Calculated properties

film of a-Ti<sub>0.6</sub>Mg<sub>0.4</sub>O<sub>1.6</sub> on 4H-SiC by dielectric-dependent PBE0 (remark: a learned potential made the glass) => calculated insulator gap 5.182 eV
hexagonal perovskite Ba<sub>5</sub>Nb<sub>4</sub>O<sub>15</sub> (0001)/tetragonal SrHBr (001) junction by r²SCAN+rVV10 with HSE06 band edges => valence offset (film less substrate) 0.74 eV, conduction offset (film less substrate) 0.06 eV
crystalline Ta<sub>3</sub>YN<sub>4</sub>/a-Al<sub>2</sub>O<sub>3</sub> by DFT (r2SCAN) (remark: a learned potential made the glass; this method failed its lab check) => effective work function 3.474 eV
orthorhombic TiSi (001) contact to zircon-type YVO<sub>4</sub> (100) by r²SCAN+rVV10 with HSE06 band edges (remark: this method failed a lab check: a barrier's change between two metals on one substrate) => electron barrier 0.34 eV, hole barrier 4.11 eV
Ni2Ga3 on AlGaN2(0001) by r²SCAN with HSE06 band edges (remark: this method failed its lab check) => electron barrier 1.76 eV, hole barrier 2.42 eV
monoclinic ZnSiO<sub>3</sub> (100)/cubic Si (111) junction by r²SCAN+rVV10 with HSE06 band edges => valence offset (film less substrate) -3.20 eV, conduction offset (film less substrate) 1.24 eV
IrSi on α-Ga<sub>2</sub>O<sub>3</sub> (11-20) by DFT (r2SCAN) => interface energy -0.25 J/m²
HfZn2 on Ge(111) by r²SCAN with HSE06 band edges (remark: this method failed its lab check) => electron barrier 0.42 eV, hole barrier 0.24 eV
cubic ZnAl<sub>2</sub>O<sub>4</sub> (110) grown on orthorhombic ZrGeTe<sub>4</sub> (010) by r²SCAN+rVV10 => work of separation 0.53 J/m², shortest distance across 2.28 Å, interface dipole 0.57 eV
PtS2 on Mo0.5W0.5Te2 by r²SCAN+rVV10 with HSE06 band edges (remark: this method failed a lab check: barrier for holes) => hole barrier from the lower sheet into the upper 1.869 eV
cubic PbS (100) grown on cubic ZnFe<sub>2</sub>O<sub>4</sub> (100) by r²SCAN+rVV10 => work of separation 1.13 J/m², shortest distance across 2.22 Å, interface dipole -1.28 eV
CoSi<sub>2</sub> on SiGe (001) by DFT (r2SCAN) => interface energy 1.30 J/m²